Q: What does DFT-r2SCAN give for Sc$_{2}$IrSn (P4/mmm)?
A: The N(E$_{F}$) is 0.55 per eV per atom.